According to hybrid DFT (HSE06), the (11-20) surface of RbScGeBr6 (space group P312) (14.0 Å film) has a calculated smallest direct gap of 3.857 eV.